Computed values

Compound	Space group	Functional	Result	experimental value
K₃NpO₄(O₂)	P2₁/c	r2SCAN	mass density 4.40 g/cm^3; E_hull (compound itself excluded from the hull) 41 meV/atom; atomisation energy per atom 4.54 eV/atom	-
SrAu2	Imma	r2SCAN+rVV10	mass density 11.06 g/cm^3; E_hull (compound itself excluded from the hull) -59 meV/atom; atomisation energy per atom 3.95 eV/atom; DOS at the Fermi level 0.28 per eV per atom	-
Cs₂CeO₃	Cmc2₁	r2SCAN	mass density 5.22 g/cm^3; E_hull (compound itself excluded from the hull) -37 meV/atom; atomisation energy per atom 4.83 eV/atom	-
Ca₂Cu₂Ga	Immm	r2SCAN	mass density 4.49 g/cm^3; E_hull (compound itself excluded from the hull) -7 meV/atom; atomisation energy per atom 3.26 eV/atom; DOS at the Fermi level 0.42 per eV per atom	-
Cu₂MgIn₂S₅	Cm	r2SCAN	mass density 4.18 g/cm^3; E_hull (compound itself excluded from the hull) 23 meV/atom; atomisation energy per atom 3.72 eV/atom	-
potassium tetrasilicate (K₂Si₄O₉)	P1̄	r2SCAN	mass density 2.35 g/cm^3; E_hull (compound itself excluded from the hull) -4 meV/atom; atomisation energy per atom 5.92 eV/atom	K2Si4O9 (phase not stated): density 2.335 g/cm³
Zr₂CoCuGe₂	P3m1	r2SCAN	mass density 7.77 g/cm^3; E_hull (compound itself excluded from the hull) 14 meV/atom; atomisation energy per atom 5.28 eV/atom; DOS at the Fermi level 0.11 per eV per atom	-
spinel cadmium indium selenide	-	r2SCAN	mass density 5.84 g/cm^3; E_hull (compound itself excluded from the hull) 19 meV/atom; atomisation energy per atom 3.00 eV/atom	CdIn2Se4 (tetragonal pseudocubic, P-42m): density 5.54 g/cm³